DFT results

With RPBE on r2SCAN geometries, we obtain for an extra Mo atom in amorphous W2N (relaxed from the largest voids, mean over sites) (remark: the same calculation in r2SCAN missed its lab check; a learned potential made the glass; the glass settled further at some sites; some hops end in hardly any well; single hops understate the barrier to diffusion) a lowest hopping barrier (single jump) of 1.07 eV and a dissolution energy at the saddle point of the lowest-barrier hop, relative to bulk Mo of 1.73 eV.

With r2SCAN on r2SCAN+rVV10 geometries, we obtain for an F atom (in F2Si; bonded to Si; one of 2 alike) of reacted SiF2 (inserted into a surface Si-Si bond) on H–Si(100)(2×1) with one Si–H bond per dimer atom (θ = 0.85 nm⁻²) (remark: other products may be lower) a Q_Bader of F (ground state) of -0.85 e, a Q_Bader of F (final state, incl. core-hole charge) of -0.04 e and a Bader electrons gained by the adsorbate upon core-hole creation (overestimates the charge transfer) of 1.10.